1. wurtzite GaN with Ca on 8.33% of the cation sites and Zr on 8.33% of the cation sites, stress-free, one quasi-random Ga40Ca4Zr4N48 cell: PBEsol (remark: not checked against measurements) electromechanical coupling kt² 3.7 %
2. monoclinic HfO2, As_Hf: HSE06 (remark: this method missed its lab check) highest stable charge 1 e, lowest stable charge -1 e
3. zinc-blende GeSi (F-43m), Hf on Ge's site, ordered model, neutral, Hf relaxed off the site: HSE06 (partly with r2SCAN force constants) + T-matrix (remark: not checked against measurements; from a small supercell, whose images affect the defect strongly; the real, disordered material conducts heat much less well) resonant phonon-scattering frequency 1.4 THz
4. amorphous Ga2O3, O atom (bonded to 3 Ga at 1.85 to 1.93 Å), defect-free, melt-quenched sample 2: r2SCAN (remark: such values missed their lab check; a learned potential made the glass) quadrupole coupling C_Q of ¹⁷O 5.08 MHz, field-gradient asymmetry η 0.47
5. surface reaction CCHCHCHCHO(ads) + O(ads) → CCHCHCHCO(ads) + OH(ads) on Rh(211): harmonic transition-state theory on optB88-vdW//rev-vdW-DF2 (remark: the same calculation in rev-vdW-DF2 missed its lab check on barriers) log10 of the forward rate constant in s⁻¹ (200 °C, per site at unit coverages) -1.8, log10 of the forward rate constant in s⁻¹ (300 °C, per site at unit coverages) 0.8, log10 of the forward rate constant in s⁻¹ (400 °C, per site at unit coverages) 2.6, log10 of the backward rate constant in s⁻¹ (300 °C, per site at unit coverages) -3.1
6. the aqueous cleavage of the Si-H bond of Si(SiH3)(PH2)(OH)-H (a cluster model of silicon with phosphorus) by F⁻, 3 further explicit waters, etchant at 1 mol/L, an alternative to the lowest path found, associative path: ωB97M-V/C-PCM//B3LYP-D4 (remark: this method missed its lab check) Gibbs energy barrier at 25 °C (largest rise from the reactants or any minimum reached first) 77.6 kJ/mol
7. gas-phase dissociative ionization e⁻ + ZrCl2(NEt2) → ZrCl2 + NEt2⁺ (rearranged) + 2 e⁻: PBE0-D3(BJ)//ωB97X-D3(BJ) (remark: not checked against measurements) thermochemical threshold energy at 0 K 9.17 eV
8. porous organosilica glass (SiCOH) with Me/Si = 2/3 (simulation cell: Si27C18O45H54), one H2O molecule, lowest-energy site in one cell, centered 2.69 Å from the nearest atom of the pristine glass, shortest contact H–O 1.99 Å: PBE0-D3(BJ) on r2SCAN+rVV10 geometries (remark: not checked against measurements; the glass is a bond-switching model) solution energy (from the free gas, negative if bound) -0.39 eV